{"compound": "•O=Al2 center near the interface of a-Al2O3 with single-layer MoS2", "system": "1.7 Å into the amorphous Al2O3 from interface 1, total charge 0, reaction: O-H + H′2 → O-H′ + HH′", "method": "r2SCAN+rVV10", "remark": "one path at one site in one model; an end point may not be fully relaxed; more than one step, with one saddle converged; not checked against measurements", "E(TS) w.r.t. isolated passivated site (q = 0) + gas-phase H2 [eV]": 1.14}
{"compound": "threefold-coordinated Ga with a dangling bond, bonded to two As and one O, near the interface of Al2O3 on the Ga-terminated GaAs(001) surface", "system": "0.8 Å into the GaAs from interface 1, the upper cation-terminated (001) face of GaAs against Al2O3, total charge 0, reaction: among the atoms of Ga-H + H′2, a step that breaks Al-H and H-H and forms Ga-H and H-H", "method": "r2SCAN+rVV10", "remark": "one path at one site in one model; a more direct path may be much lower; a doubtful saddle; no saddle lies above both ends; not checked against measurements", "E(TS) w.r.t. isolated passivated site (q = 0) + gas-phase H2 [eV]": 1.57}